PBEsol on r2SCAN geometries predicts that interstitial O (1.8 Å into the amorphous Ta2O5 from the electrode's outer plane; nearest its centre are O at 0.0 Å, Ti at 1.8 Å and Ti at 1.8 Å) in a stack of TiN(001)/a-Ta2O5/TiN(001) stack with 5.2 extra O atoms per nm² (remark: atoms' shifts narrowly missed their lab check; one small model of the interface; includes a wider rearrangement of the stack; atoms move off their sites) has a change in Ti 2p binding energy on introducing the defect (initial-state model, 2-atom average at 1.8 Å from the defect centre) of 0.14 eV, an initial-state contribution to the defect-induced O 1s binding-energy shift of an atom 2.6 Å from the defect's center of 0.10 eV, an initial-state contribution to the defect-induced N 1s binding-energy shift of an atom 2.7 Å from the defect's center of -0.05 eV, an initial-state contribution to the defect-induced O 1s binding-energy shift of an atom 2.8 Å from the defect's center of -0.24 eV, an initial-state contribution to the defect-induced N 1s binding-energy shift of an atom 2.8 Å from the defect's center of -0.60 eV and an initial-state contribution to the defect-induced O 1s binding-energy shift of an atom 2.9 Å from the defect's center of -0.04 eV.